Calculated properties

Crystal	Space group	Case	Functional	Remark	Result
gas-phase reaction Al(EtCp)(CH3)2 → Al(cyclo[C(CH2CH2)CHCHCHCH])(CH3) + CH4	-	-	RPBE//PBE0-D3(BJ)	the same calculation in ωB97M-V missed its lab check on main-group barriers	activation enthalpy at 298 K (one step) 184.3 kJ/mol
organosilicate glass (SiCOH) with CH3/Si = 1/3 (Si30C10O55H30 model)	-	one Kr atom, at one cell's bottleneck, centred 1.52 Å from the nearest atom of the undisturbed glass, closest contact Kr to H 2.78 Å	rev-vdW-DF2 on r²SCAN+rVV10 geometries	not checked against measurements; the glass is a bond-switching model	barrier to permeation (highest point of the easiest path through the glass, relative to the free gas) 0.14 eV; barrier to diffusion (highest point of the easiest path through the glass, relative to the lowest site) 0.38 eV
Ge	Fd-3m	phosphorus impurity on a germanium site at a pure-edge Lomer dislocation, Burgers vector 1/2⟨110⟩, line along ⟨110⟩, glide plane (001), core structure: 5/7 ring, one defect per 16.1 Å of line	DFT-r2SCAN	the crystal between the cell's cores is strongly sheared	distance from P to its nearest atom (at the core, charge +1) 2.32 Å; Löwdin charge of P (at the core, charge +1) 0.10 e; distance of its best site from the core's centre (charge +1) 4.5 Å; excess Voronoi volume of its best site in the clean core (charge +1) -10.7 %
Al0.25Ga0.75N(0001) with an overlayer of Al2O3	-	O atom (bonded to 3 Al at 1.86 to 1.91 Å; 2.4 Å from the defect's centre; 1.3 Å into the amorphous Al2O3 from the interface at the N face (000-1) of Al0.25Ga0.75N) at an O vacancy (charge +2; 3.2 Å into the amorphous Al2O3 from the interface at the N face (000-1) of Al0.25Ga0.75N) in a stack	HSE06 ΔSCF	atoms' shifts narrowly missed their lab check; one small model of the interface; the glass has partly ordered; includes a wider rearrangement of the stack; atoms move off their sites; not converged with the cell's size	core-level O 1s binding-energy shift (relative to the mean line inside the amorphous Al2O3 without the defect) 1.05 eV
combined attack of HF and H3O⁺ on a SiF3-OSiH3 cluster representing SiO2 with Si–O bond rupture in aqueous medium	-	3 further explicit waters, etchant at 1 mol/L, its parts already together, associative path	r²SCAN-D4/SMD//B3LYP-D4	this method missed its lab check; the change with temperature is unreliable	log10 of the Eyring rate per bond in s⁻¹ (80 °C, 1 mol/L of preassociated etchant) 4.8
reaction cyclo[C(CH(CH)(CH2))CCHC(CH3)(O)CCH]* → CH3C(O)CCHC(CCH)CH(CH)CH2* on Ru(10-15)	-	-	rev-vdW-DF2	not checked against measurements	reaction energy (each species adsorbed separately) -0.44 eV
NiSi(010) slab with one W atom substituted at the Ni site 5.0 Å below its Ni/Si-terminated surface	-	axes b < a < c	rev-vdW-DF2	-	height of W above the clean surface's top atoms -4.90 Å; displacement of W from the lattice site 0.19 Å; distance from W to the nearest Si 2.38 Å; distance from W to the nearest Ni 2.68 Å; Bader charge of W 0.03 e; largest displacement of a host atom 0.23 Å
OH-terminated amorphous Ta2O5 (4.7 OH nm⁻²)	-	reaction OH* + Hacac → acac* + H2O (Hacac = acetylacetone (enol)), 1.27 nm² cell	r²SCAN+rVV10	one patch of a glass that a learned potential made; the slab has a lower form	Bader charge of the reacting Ta atom at the transition state 3.06 e; Bader charge of the reacting H atom at the transition state 0.66 e